Simulation summary

Formula & System & Functional & Remark & Intrinsic-atomic-orbital (IAO) charge of Si (ground state) [e] \\
\hline
SiO2-covered Si(001) (model #3) & Si atom (bonded to 3 Si at 2.34 to 2.35 Å; 2.6 Å from the defect's centre; 4.9 Å into the Si from the interface) at a Si vacancy with added 3 H (charge 0; spin moment 1 μB; 3.3 Å into the Si from the interface) in a stack & HSE06 & one small model of the interface & -0.02 \\
film of ZrO2 on SiO2-covered Si(001) & Si atom (bonded to 1 O at 1.59 Å and 2 Si at 2.28 to 2.30 Å; 0.0 Å from the defect's centre; 1.0 Å into the Si from the Si/SiO2 interface at the channel's lower face) at a Si dangling bond (backed by two Si and one O) (charge +1; 1.0 Å into the Si from the Si/SiO2 interface at the channel's lower face) in a stack & HSE06 & one small model of the interface & 0.85 \\
m-HfO2(001)/a-SiO2 heterostructure & Si atom (bonded to 5 O at 1.66 to 1.80 Å; 2.6 Å from the defect's centre; 0.5 Å into the amorphous SiO2 from the interface) at an O vacancy (charge +2; 2.0 Å into the amorphous SiO2 from the interface) in a stack & HSE06 & one small model of the interface; atoms move off their sites & 1.72 \\